At the RPBE on rescaled r2SCAN geometries level, cleavage through a sheet of interstitial F in the (111) plane of Ir [Fm-3m] (3.91 F per nm² or 1 per 4 primitive cells of the plane, neutral cell, cut between atomic planes 2.22 Å apart) (remark: not checked against measurements; may be of another magnetic state) shows a change in the relaxed work of separation per F atom (its segregation energy from the crystal to the new surface, negative if it embrittles) of -6.78 eV, a relative change in the relaxed work of separation (from the pure crystal's) of -100.0 % and a relaxed work of separation (both faces together) of -0.002 J/m².